Simulation summary

Q: What does PBEsol give for In₅Ni₄Fe (P4/mmm)?
A: The density ρ is 9.553 g/cm3, the average nearest-neighbour interatomic distance is 2.687 Å, the unit-cell edge length a is 3.092 Å, the cell length c is 15.72 Å and the average nearest-neighbor distance at the 8-coordinate Ni site is 2.684 Å.

Task: estimate the r2SCAN result for Ni₃Pd₂Fe₂ (C2/m) (ε_biax = +1.6% in the (001) plane, all other strains zero).
Answer: N(E) within ~0.2 eV of EF 0.814 states/eV per atom, spin polarisation near the Fermi level -67.70 % and largest atomic spin magnetic moment 3.169 μB

Task: estimate the optPBE-vdW result for Hg₂Mg₃Se₂Te₃ (Imm2).
Answer: ΔHf -0.63 eV atom⁻¹

Task: estimate the LDA result for Co6Pt2SiGe3 (P3m1).
Answer: calculated bandgap 0.00 eV

Task: estimate the HSE06+D3 result for Sn₂ZrHf₂Se₁₀ (P-3m1) (+2% (0001) biaxial strain).
Answer: mean atomic volume 26.9 Å^3/atom

Q: What does PBEsol give for Sc3Au2Hg (P4/mmm)?
A: The bulk modulus B is 106 GPa.

Task: estimate the PBEsol+DMFT result for ZnPd₄Fe (P4/mmm) (remark: not the ground state).
Answer: largest lasting magnetic moment of any d shell in the paramagnetic regime 2.867 μB and maximum equal-time d-shell moment 2.997 μB

Experiment gives unstrained ZnS (phase not stated) an electron mass of 0.28 m_e (300 K).
Q: What does r2SCAN give for ZnS (P63mc) (+1.2% uniaxial strain along [11-20])?
A: The electron band mass is 0.19 m0.

Q: What does PET-OMat-S+D3(BJ) (machine-learned potential) give for Bi₃ScSe₄Te₂ (Cm)?
A: The frequency of the lowest Γ-point optical mode (negative values denote imaginary frequencies) is 38.73 cm^-1.

Q: What does r2SCAN give for GaIn₅P₄Sb₂ (Pmm2) (-1.6% (010) biaxial strain)?
A: The unit-cell edge length a is 4.322 Å, the lattice parameter b is 4.207 Å, the cell length c is 17.85 Å, the density ρ is 5.175 g/cm3, the average nearest-neighbour interatomic distance is 2.573 Å and the distance from phosphorus to the closest atom in its first coordination shell is 2.426 Å.

Task: estimate the r2SCAN result for FeSc₃S₆ (R-3).
Answer: ΔHf -1.70 eV atom⁻¹

Task: estimate the WC result for GaFe₆Ge (P-6m2).
Answer: net magnetic moment μ 1.62 μ_B/atom